DFT results

Task: estimate the rev-vdW-DF2 result for the surface reaction Mo((CH3)3CN)2Cl2(a) → Mo((CH3)3CN)2Cl(a) + Cl(a) on Mo(110) with a preadsorbed Al density of 14.3 nm⁻² (slab area 1.75 × 10⁻¹⁴ cm² per cell).
Answer: Mo-Cl distance in the transition state (breaking bond) 3.00 Å, magnitude of the transition state's imaginary frequency (rigid slab) 32 cm-1, net Bader charge on the adsorbate in the transition state -2.52 e and zero-point correction to the forward barrier -0.01 eV